Calculated properties

Formula; Case; Method; Remark; Result
a-SiO₂ with a surface OH coverage of 4.1 per nm²; "MoO2Cl2 adsorbed on a full inhibitor layer of ethanol (bound by EtOH + OH* → C2H5O* + H2O; 3.4 per nm²), less one molecule per cell,, 1.45 nm² cell"; transition-state theory on HSE06-D3(BJ)//r²SCAN+rVV10; "not checked against measurements; one patch of a glass that a learned potential made; the slab has a lower form; with estimated vibrations"; "activation energy for molecular desorption from the Arrhenius equation at 400 °C 0.73 eV; log10(k_des/s⁻¹) for molecular desorption at 250 °C 10.4; log10(k_des/s⁻¹) for molecular desorption at 400 °C 12.0; log10(k_des/s⁻¹) for molecular desorption at 550 °C 13.0"
amorphous Si3N4 with 4.3 NH2 and 4.3 NH per nm²; "MoO2Cl2 adsorbed on a full inhibitor layer of CF3COOH (bound by CF3COOH + NH2* → C2O2F3* + NH3; 3.4 per nm²), 1.16 nm² cell"; transition-state theory on r²SCAN+rVV10; "not checked against measurements; one patch of a glass that a learned potential made; the slab has a lower form; with estimated vibrations"; "activation energy for molecular desorption from the Arrhenius equation at 400 °C 0.81 eV; log₁₀ of the Arrhenius prefactor for desorption of the intact molecule, in s⁻¹, at 400 °C 17.7; log10(k_des/s⁻¹) for molecular desorption at 250 °C 9.9; log10(k_des/s⁻¹) for molecular desorption at 400 °C 11.7; log10(k_des/s⁻¹) for molecular desorption at 550 °C 12.7"